Calculated properties

- amorphous indium gallium zinc oxide with an atomic ratio of In:Ga:Zn = 3:2:1, In atom (bonded to 6 O at 2.06 to 2.41 Å) (the higher in coupling of 2 such), sample 4, generated by quenching, no defect introduced: HSE06 on r²SCAN geometries (remark: such values missed their lab check, which had only other elements; a learned potential made the glass) quadrupole coupling C_Q of ¹¹⁵In 247 MHz
- a-InGaZnO₄ (cooling rate 270 K/ps), In atom (bonded to 5 O; 2.06 Å from the defect) at an O vacancy (charge +2; the missing O was bonded to 1 In and 2 Ga; nearest metals Ga at 2.0 Å, In at 2.1 Å, In at 2.8 Å, Ga at 3.0 Å and Ga at 3.1 Å): LAK on r²SCAN geometries (remark: such values missed their lab check, which had only other elements; a learned potential made the glass) quadrupole coupling C_Q of ¹¹⁵In 246 MHz
- amorphous In-Ga-Zn oxide (In:Ga:Zn = 5:1:3), In atom (bonded to 6 O at 2.11 to 2.30 Å), defect-free, quenched sample 6: r²SCAN (remark: such values missed their lab check, which had only other elements; a learned potential made the glass) quadrupole coupling C_Q of ¹¹⁵In 171 MHz, field-gradient asymmetry η 0.23
- amorphous indium gallium zinc oxide with an atomic ratio of In:Ga:Zn = 1:4:1, In atom (bonded to 5 O; to 6 O without the defect; 3.15 Å from the defect) at interstitial H (charge +1; as a hydroxyl; nearest metals Ga at 2.4 Å, Ga at 2.4 Å, Zn at 2.4 Å, Ga at 2.8 Å and Zn at 3.1 Å): HSE06 on r²SCAN geometries (remark: such values missed their lab check, which had only other elements; a learned potential made the glass) quadrupole coupling C_Q of ¹¹⁵In 217 MHz
- amorphous In-Ga oxide (In:Ga = 1:1), In atom (bonded to 5 O; 3.71 Å from the defect) at interstitial H (charge -1; as a hydroxyl; nearest metals Ga at 2.4 Å, In at 2.7 Å, In at 2.8 Å, Ga at 3.0 Å and Ga at 3.1 Å): HSE06 on r²SCAN geometries (remark: such values missed their lab check, which had only other elements; a learned potential made the glass; it may ionize in a larger cell; metals trap two of the electrons, and in HSE06 such forms are almost never as stable as charge +1) quadrupole coupling C_Q of ¹¹⁵In 267 MHz
- amorphous ternary oxide containing indium and zinc in a mole ratio of 5 to 1, In atom (bonded to 5 O; to 6 O without the defect; 2.48 Å from the defect) at an O vacancy holding two H (charge +2; as one H on metal and a hydroxyl; the missing O was bonded to 2 In and 1 Zn; nearest metals Zn at 1.8 Å, In at 2.2 Å, In at 2.5 Å, In at 3.4 Å and In at 3.4 Å): LAK on r²SCAN geometries (remark: such values missed their lab check, which had only other elements; a learned potential made the glass) quadrupole coupling C_Q of ¹¹⁵In -255 MHz
- amorphous indium gallium zinc oxide with an atomic ratio of In:Ga:Zn = 3:1:2, In atom (bonded to 5 O; to 6 O without the defect; 3.93 Å from the defect) at an O vacancy holding two H (charge +2; as one H on metal and a hydroxyl; the missing O was bonded to 1 In and 2 Zn; nearest metals Zn at 1.9 Å, Zn at 2.0 Å, In at 2.1 Å, In at 3.3 Å and Ga at 3.4 Å): r²SCAN (remark: such values missed their lab check, which had only other elements; a learned potential made the glass) quadrupole coupling C_Q of ¹¹⁵In 269 MHz, field-gradient asymmetry η 0.29
- amorphous ternary oxide containing indium and zinc in a mole ratio of 1 to 2, In atom (bonded to 6 O at 2.12 to 2.59 Å), sample 4, generated by quenching, no defect introduced: HSE06 on r²SCAN geometries (remark: such values missed their lab check, which had only other elements; a learned potential made the glass; the sign means little, as η is near 1) quadrupole coupling C_Q of ¹¹⁵In -191 MHz